First-principles data

M-phase (P21/c) ZrO₂ (001) film with 6 layers of metal ions and vacuum on both sides, 2×1 cell with bare faces: 2 Ga substituted for Zr, 1 V_O, 54 Å² cell, dopant layer = 2nd cation layer from the surface by PBEsol on r²SCAN+rVV10 geometries (remark: the same calculation in r2SCAN+rVV10 missed its lab check; the doped film is only metastable; the doped film is only metastable with the dopants in the middle) → Ga dopant segregation energy referenced to the mid-film position, negative for favorable segregation -0.262 eV per Ga
M-phase (P21/c) Hf₀.₅Zr₀.₅O₂ (001) film with 6 layers of metal ions and vacuum on both sides, Hf and Zr in alternate planes, 2×1 cell, bare, doped with 2 Ga for Hf and 1 O vacancy per 53 Å² cell, dopants in the second cation layer at the face with the lower vacuum level before doping by LDA on r²SCAN+rVV10 geometries (remark: the same calculation in r2SCAN+rVV10 missed its lab check; includes a lasting rearrangement of the host; the doped film is only metastable with the dopants in the middle) → Ga dopant segregation energy referenced to the mid-film position, negative for favorable segregation -0.307 eV per Ga